Calculated properties

* H-covered GaN(0001), neutral Mg atom on Ga's site, H on three top atoms in four, 1.05 nm² cell: r²SCAN+rVV10 (remark: the polar slab has an unscreened field) mean length of the Mg atom's bonds to the host (in the top atomic layer (a threefold site)) 2.01 Å, ⟨d(Mg–host)⟩ for Mg in atomic layer 3 2.05 Å, mean length of the Mg atom's bonds to the host (in the fifth atomic layer) 2.05 Å